Simulation summary

Zr(NMe2)4 adsorbed on bare Ni(111), molecular adsorbate, areal density 1.20 nm⁻² by vdW-DF2 -> d_min(Zr_ads-Ni_surf) 2.66 Å